Simulation summary

Formula & Symmetry & System & Functional & Remark & Result & experiment \\
\hline
Ca$_{4}$PdPtAu$_{2}$P$_{4}$ & Imm2 & - & PET-OMat-S (machine-learned potential) & - & ΔH$_{f}$ -0.98 eV per atom & - \\
SrPtGe2 & R-3m & - & WC & - & DOS within ~0.2 eV of E$_{F}$ 0.311 states/eV per atom; mean carrier speed at the Fermi energy 7.067 10⁵ m/s & - \\
Mg$_{2}$TaN$_{3}$ & C2/m & - & r²SCAN+D3(BJ)-ATM & - & direction-averaged optical dielectric constant 7.299; long-wavelength index of refraction (isotropic average) 2.702 & - \\
Ca$_{3}$Cd$_{6}$BiSb$_{2}$ & C2/m & - & HISS & doubtful & DOS within ~0.4 eV of E$_{F}$ 0.282 states/eV per atom & - \\
stannite CZTSe & - & ε = -2.4% along [110], all other strain components zero & HSE06 & - & calculated direct band gap 0.701 eV; energy difference ΔE with respect to the unstrained lattice 4.847 meV per atom; axial stress under uniaxial loading (tensile positive) -2.755 GPa & unstrained Cu2ZnSnSe4 (I-4): band gap = 1.04 eV \\
Ta$_{3}$Cu$_{2}$ & I4/mmm & - & SevenNet-0 (machine-learned potential) & - & bulk elastic modulus 201 GPa & - \\
Pb4S3Te & C2/m & - & LDA & - & V/N 27.1 Å³ per atom & - \\
YTiF$_{6}$ & Fm$\bar{3}$m & - & PBEsol & - & lowest optical-branch frequency at the BZ center (negative for an imaginary mode) 35.83 1/cm & - \\
Pt$_{5}$Pb & Cmmm & same cell size and shape as Pt$_{5}$Ga & PET-OMAD-S (machine-learned potential) & without LO-TO splitting & top zone-centre optical mode 210 1/cm & - \\
Sr2Pt2Sn & Immm & - & PBEsol & - & DOS within ~0.2 eV of E$_{F}$ 0.532 states/eV per atom; Hill shear modulus 33.25 GPa; Hill-averaged Young's modulus 87.19 GPa; direction-averaged Drude plasma frequency 4.018 eV; (ρλ)_avg over directions 18.42 10⁻¹⁶ Ω m²; Poisson's ratio from the Hill-averaged bulk and shear moduli 0.311 & - \\
rocksalt cesium bromide & Fm$\bar{3}$m & - & LDA & - & bulk elastic modulus 17 GPa & CsBr (Pm-3m): bulk modulus = 15.9 GPa (single crystal, 260 K, from single-crystal elastic constants) \\
W4SiGe7 & Imm2 & - & r²SCAN+SOC & - & ΔH$_{f}$ 0.10 eV per atom & - \\
Co2NiAl3 & C2/m & - & r2SCAN & - & lowest optical-branch frequency at the BZ center (negative for an imaginary mode) 167.7 1/cm & - \\
ThNa$_2$Br$_5$Cl & Cm, No. 8 & - & r²SCAN+D3(BJ)-ATM & - & direction-averaged optical dielectric constant 2.921; long-wavelength index of refraction (isotropic average) 1.709 & - \\
R-niobia & - & [010] axis strained uniaxially by -2% & r2SCAN & without LO-TO splitting & top zone-centre optical mode 832 1/cm & unstrained Nb2O5 (N, C2/m): highest zone-centre phonon = 995 cm⁻¹ (298 K) \\
ZnZr & P$\bar{3}$m1 & same cell size and shape as MgZr & AM05 & - & DOS within ~0.2 eV of E$_{F}$ 1.010 states/eV per atom; mean carrier speed at the Fermi energy 2.856 10⁵ m/s & - \\
Na$_{2}$SiTeO$_{6}$ & R3 & - & PBEsol & doubtful & directionally averaged hole effective mass (harmonic mean) 5.378 m_0 & - \\
PtH2Br2 & Cmmm & - & r²SCAN+D3(BJ) & without LO-TO splitting & top zone-centre optical mode 2053 1/cm & - \\
LaTaN2O & Pmc21 & - & MACE-MPA-0 (machine-learned potential) & without LO-TO splitting & top zone-centre optical mode 879 1/cm & - \\
LaBS$_{3}$ & C2/m & - & r²SCAN+D3(BJ)-ATM+SOC & - & m$_{e}$* 0.78 m_0 & - \\
PbHgBe$_{2}$Te$_{4}$ & P3m1 & - & rSCAN & doubtful: it includes the strain energy of another functional's geometry & ΔH$_{f}$ -0.25 eV per atom & - \\
Sc$_{2}$Cd$_{2}$C & R$\bar{3}$m & - & PBEsol & - & lowest optical-branch frequency at the BZ center (negative for an imaginary mode) 53.19 1/cm; e-ph resistivity at room temperature (I ∥ ab) 22.14 μΩ-cm; phonon-limited resistivity along the c axis at room temperature 51.20 μΩ-cm; dimensionless electron–phonon coupling λ$_{el}$-ph 0.424; electron mean free path λ (300 K) 5.851 nm & - \\
Rh7Sn & Fm-3m & - & PET-MAD-S 1.6 (machine-learned potential) & - & V/N 14.3 Å³ per atom & - \\
Pt3CuAl2 & P3m1 & - & HSE06 & - & lowest optical-branch frequency at the BZ center (negative for an imaginary mode) 33.13 1/cm & - \\